DFT results

r2SCAN predicts that AuCoSn (I4/mmm) has a formation energy of 0.2 eV/atom.